Computed values

Th₂Si (space group I4/mcm, tetragonal) / r²SCAN / formation enthalpy -0.56 eV atom⁻¹